{"compound": "CuSnAs", "space_group": "P3m1", "method": "r2SCAN", "electrons per atom (filled shells, As 4s)": 1.7, "band centre from the Fermi level (filled shells, As 4s) [eV]": -11.06, "electrons per atom (filled shells, As 4p)": 3.8, "band centre from the Fermi level (filled shells, As 4p) [eV]": -3.36}
{"compound": "SrScPd2", "space_group": "P4/mmm", "method": "r2SCAN", "electrons per atom (filled shells, Sc 3d)": 1.7, "band centre from the Fermi level (filled shells, Sc 3d) [eV]": -2.45, "electrons per atom (filled shells, Pd 4d)": 9.5, "band centre from the Fermi level (filled shells, Pd 4d) [eV]": -3.22}